With r2SCAN+U+rVV10, we obtain for Rb6Co3Cl14 [P1] a depth of the other spin channel's band edge below the valence band maximum of 0.29 eV and an onset of opposite-spin states above the bottom of the conduction band of 3.43 eV.
With DFT (r2SCAN), we obtain for K2Li2NpS4 [C2/m] a depth of the other spin channel's band edge below the valence band maximum of 0.65 eV and an onset of opposite-spin states above the bottom of the conduction band of 0.75 eV.
Calculations on cryolite-type Na3NiF6 with r2SCAN+U yield a depth of the other spin channel's band edge below the valence band maximum of 0.88 eV and an onset of opposite-spin states above the bottom of the conduction band of 1.49 eV.
With r2SCAN+rVV10, we obtain for C12H7CeN2O7 [Cc] a depth of the other spin channel's band edge below the valence band maximum of 2.13 eV and an onset of opposite-spin states above the bottom of the conduction band of 0.04 eV.
Calculations on YbPO4 [I41/amd] with DFT (r2SCAN) yield a depth of the other spin channel's band edge below the valence band maximum of 0.17 eV and an onset of opposite-spin states above the bottom of the conduction band of 5.84 eV.
Calculations on Mn(CO3)(O2) [P1] with r2SCAN+U+rVV10 yield a depth of the other spin channel's band edge below the valence band maximum of 1.07 eV and an onset of opposite-spin states above the bottom of the conduction band of 2.94 eV.
Calculations on La2CuCoO6 [P21/c] with r2SCAN+U yield a depth of the other spin channel's band edge below the valence band maximum of 0.30 eV and an onset of opposite-spin states above the bottom of the conduction band of 0.53 eV.
Calculations on Li2UNpN4 [I-4m2] with DFT (r2SCAN) yield a depth of the other spin channel's band edge below the valence band maximum of 0.98 eV and an onset of opposite-spin states above the bottom of the conduction band of 0.08 eV.
Calculations on AcRhSbO6 [P-31c] with DFT (r2SCAN) yield a depth of the other spin channel's band edge below the valence band maximum of 0.23 eV and an onset of opposite-spin states above the bottom of the conduction band of 2.18 eV.
With DFT (r2SCAN), we obtain for CsV4S8 [C2] a depth of the other spin channel's band edge below the valence band maximum of 0.08 eV and an onset of opposite-spin states above the bottom of the conduction band of 0.46 eV.